Calculated properties

* [TiCl4(OH)(H2O)]²⁻ in aqueous solution, octahedral coordination, spin doublet: ωB97M-V/SMD//B3LYP-D4 with no outer waters minimum titanium–chlorine Wiberg bond index 0.43, largest Ti–Cl Wiberg bond order 0.56, Ti–hydroxido Wiberg BO 0.83, Ti–OH₂ bond order (Wiberg) 0.23